Computed values

Formula  Space group  System  Theory  Remark  Result  expt.
Ga$_{5}$NAs$_{3}$P  R3m  -  BEEF-vdW  -  mean density of states in a window of roughly ±0.2 eV centred on E$_{F}$ 0.075 states/eV per atom  -
Pb4CdTe5  I4/mmm  -  DFT (PBEsol)  -  theoretical bandgap 0.20 eV  -
Ag$_{2}$SiTe$_{3}$  Cc  -  r2SCAN meta-GGA  -  average electron effective mass 0.10 m₀  -
MgAl$_{2}$GeO$_{6}$  P$\bar{3}$m1  -  QSGW  -  theoretical min. direct gap 4.022 eV  -
AlB$_{2}$As$_{3}$  P6$_{3}$mc  -  r2SCAN meta-GGA  -  theoretical density 4.556 g/cm^3; average distance from each atom to its closest neighbor 2.142 angstrom; unit-cell parameter a 3.562 angstrom; c 18.14 angstrom; avg. 1NN shell distance (As site) 2.146 angstrom  -
Mo$_{10}$B$_{4}$AsP  I422  ε_[100] = -1%, uniaxial  r2SCAN meta-GGA  -  cell volume per atom 12.5 Å³ per atom  -
MoO3  Cmcm  -0.8% biaxial strain in the (100) plane  r²SCAN+rVV10  -  strain-induced change in total energy 1.423 meV per atom; average in-plane stress (σ$_{xx}$ + σ$_{yy}$)/2 (tensile > 0) -1.852 GPa  -
L12 TiPd3  Pm-3m  -3.6% uniaxial strain along [111], other dimensions held  DFT (PBEsol)  -  mean density of states in a window of roughly ±0.2 eV centred on E$_{F}$ 0.509 states/eV per atom; average Fermi velocity 2.246 10⁵ m/s; strain-induced change in total energy 24.86 meV per atom; stress along the uniaxial loading direction (positive for tension) -15.81 GPa  -
Ta3TiC2Ge2  P3m1  -  HSE06 hybrid DFT  -  bulk elastic modulus 210 GPa  -
Ba$_{4}$CuPdSi$_{6}$  Fmm2  -  SevenNet-0 (machine-learned potential)  -  formation energy -0.56 eV/atom  -
IrSeF  P3m1  -  PET-MAD-S 1.6+D3(BJ) (machine-learned potential)  -  lowest zone-center optical phonon frequency (negative if imaginary) 195.4 cm^-1  -
ZrTiSe3Te  Cm  -  r²SCAN+rVV10  -  cell volume per atom 25.4 Å³ per atom  -
YAgSi  P6$_{3}$/mmc  -  HSE06 hybrid DFT  without LO-TO splitting  top zone-centre optical mode 303 cm^-1  -
TaTi$_{3}$V$_{6}$W$_{2}$  R$\bar{3}$m  50% unlike-species pairs, R$\bar{3}$m ordering  r2SCAN meta-GGA  -  cell volume per atom 15.3 Å³ per atom  -
WNi$_{2}$  I4/mmm  -  HSE06 hybrid DFT  doubtful: the cell is unstable against strain in DFT  bulk elastic modulus 283 GPa  -
Fe$_{6}$AlSi  R$\bar{3}$m  -  r2SCAN meta-GGA  -  net magnetic moment μ 1.74 μ_B/atom  Fe3Al0.5Si0.5 (alloy): saturation moment per atom = 1.38 μB (10 K, spontaneous magnetisation, vibrating sample magnetometer)